Simulation summary

Calculations on Na2CdO2 in I4/mmm (carriers: electrons) with PBEsol, with the gap widened to HSE06's yield an electronic permittivity with the gap widened to HSE06's of 3.4 and a static permittivity with the gap widened to HSE06's of 6.6.